{"compound": "Gd3Ni2B2N3", "space_group": "No. 139", "system": "(001) surface", "method": "DFT-r2SCAN", "surface formation energy [J/m²]": 1.11}
{"compound": "MoPt5Si", "space_group": "P4/mmm", "system": "(113) surface", "method": "DFT-r2SCAN", "surface formation energy [J/m²]": 1.66}